Computed values

- AlN(0001), with three F for every four top Al atoms, surface Al atom (bonded to 3 N and F; 1.8 Å below the adsorbate-free surface's top heavy atom) beside intact adsorbed HF, coverage 1.00 per nm²: r2SCAN+rVV10 (remark: the slab has an unscreened polarization field; partly dissociated, with a bond stretched by over 18%; a bond of the surface opens) min. Al-N bond distance 1.86 Å, maximum Al–N bond length 1.94 Å, bonded Al–F distance 1.91 Å
- bare Au(111) surface, Cl atom (bonded to 3 Au of the surface) of the adsorbed product of the step MoCl5 → MoCl4* + Cl*, coverage 0.86 per nm²: r2SCAN ΔSCF on r2SCAN+rVV10 geometries (remark: its lab check passed, but had no case like this; the real surface's full reconstruction is left out; the product may have lower forms) BE(Cl 2p3/2) relative to the Fermi edge with single-line experimental calibration 197.36 eV
- Al on Hf's site near the interface of amorphous HfO2 on amorphous SiO2, 0.2 Å into the amorphous HfO2 from interface 2, at a site bonded to 7 O, Fermi level at the VBM of amorphous HfO2, against fcc Al and hcp Hf: r²SCAN (remark: one site in one model; not converged with the cell's size; not checked against measurements) formation energy of the defect with charge q = -1 4.33 eV
- aqueous species Co(C$_6$H$_6$O$_7$)(H$_2$O)$_3$⁺, octahedral, singlet, ligand bound by 1 alcohol OH and 2 carboxyl O, protonated at carboxyl O and coordinated alcohol O; ligand, in any protonation state: citrate: B3LYP-D4/C-PCM with no outer waters (remark: a species may have a lower form) min. Co–O bond length (ligand carboxyl O) 1.864 Å, length of the longest cobalt–carboxyl oxygen bond 1.869 Å, interatomic distance between Co and the ligand's alcohol OH 1.894 Å, shortest Co–OH2 bond length 1.940 Å, length of the longest cobalt–water bond 1.951 Å